KLiCu2Cl4 (I222); LDA; volume: 20.9 Å^3/atom
hexagonal V2NAs (P63/mmc); r²SCAN; volume: 11.6 Å^3/atom
tetragonal Tl5AgO2S (P4/mmm); MS0; volume: 28.1 Å^3/atom
monoclinic K3LaF6 (C2/m); SevenNet-l3i5 (machine-learned potential); volume: 21.4 Å^3/atom